{"formula": "GaZnAu4Sc2", "sg": "R-3m", "xc": "HSE06", "remark": "doubtful: it includes the strain energy of another functional's geometry", "energy of formation [eV/atom]": -0.65}
{"formula": "Bi2PoSe2", "sg": "R3m", "case": "2D form, 1 ML", "xc": "HISS", "remark": "doubtful", "ionization energy [eV]": 6.51}